r²SCAN+rVV10 gives one NH3 molecule in SiO2 glass (at one cell's lowest site, centred 2.22 Å from the nearest atom of the undisturbed glass, closest contact N to Si 2.02 Å, at rest) (remark: a learned potential made the glass) a largest harmonic wavenumber of the guest species with the host immobilized of 3520 cm-1, a 2nd highest harmonic frequency from the guest-only partial Hessian of 3510 cm-1, a 3rd highest harmonic frequency of the guest (host atoms fixed) of 3410 cm-1, a 4th highest harmonic normal-mode frequency of the gas species with the glass network fixed of 1630 cm-1, a 5th highest harmonic normal-mode frequency of the gas species with the glass network fixed of 1630 cm-1 and a 6th highest harmonic normal-mode frequency of the gas species with the glass network fixed of 1300 cm-1.